According to r2SCAN+rVV10, tetrakis(tert-butoxo)hafnium adsorbed on a full inhibitor layer of (dimethylamino)trimethylsilane (bound by SiMe3(NMe2) + H* → SiC3H9* + C2H7N; 2.5 per nm²), less one molecule per cell, on OH-terminated amorphous HfO2 (6.7 OH nm⁻²) (1.19 nm² supercell) (remark: crowded by its periodic images; one patch of a glass that a learned potential made) has a d_min(H_molecule–Hf_surface) of 3.20 Å, a height of the precursor's Hf relative to the undisturbed layer's topmost non-H atom of 0.6 Å and a net Bader charge on the adsorbed molecule of 0.00 e.